Calculated properties

At the DFT (LDA) level, rubidium tungsten sulfide (Rb4WS4) (No. 215) (remark: doubtful: it includes the strain energy of another functional's geometry) shows a formation energy of -0.86 eV/atom. At the DFT (LDA) level, Ge2BiGaS5 (No. 156) shows a formation energy of -0.45 eV/atom. At the DFT-PBEsol level, tantalum tungsten titanium carbide (Ta4WTiC6) (No. 156) shows a formation energy of -0.58 eV/atom. According to r²SCAN+D3(BJ), potassium niobium oxide (K3NbO8) (No. 121) (remark: doubtful: it includes the strain energy of another functional's geometry) has a formation energy of -1.57 eV/atom. At the MACE-MPA-0 (machine-learned potential) level, ordered In0.5Ga0.5Te (No. 23) shows a formation energy of -0.29 eV/atom. According to PET-OMat-S (machine-learned potential), silver gallium indium telluride (Ag2GaInTe4) (No. 82) has a formation energy of -0.29 eV/atom. At the DFT-PBE level, intermetallic MnFe2Pt2Co7 (No. 25) shows a formation energy of -0.05 eV/atom. At the rev-vdW-DF2 level, SnReS2Se2 (P3m1) shows a formation energy of -0.21 eV/atom. According to PBE+U, cesium potassium cobalt fluoride (CsKCoF5) (No. 63) has a formation energy of -2.63 eV/atom. At the DFT-PBE level, manganese cobalt nitride (Mn3Co3N8) (No. 166) (remark: doubtful) shows a formation energy of 0.14 eV/atom. At the DFT-PBEsol level, intermetallic TiNbCu4Al2 (No. 25) shows a formation energy of -0.13 eV/atom. According to DFT-PBE, CaFeGa9 (P63/mmc) has a formation energy of -0.19 eV/atom. At the PBE+D3(BJ) level, MoAsBr (No. 160) shows a formation energy of -0.26 eV/atom. At the PW91 level, ZrTiGe2Si2 (F222) (remark: doubtful: it includes the strain energy of another functional's geometry) shows a formation energy of -0.45 eV/atom. At the vdW-DF2 level, hafnium zirconium niobium selenide (HfZrNbSe6) (No. 156) (remark: doubtful: it includes the strain energy of another functional's geometry) shows a formation energy of -1.08 eV/atom. At the DFT-PBE level, K2TaNbO6 (P4/mmm) (remark: doubtful: it includes the strain energy of another functional's geometry) shows a formation energy of -2.61 eV/atom.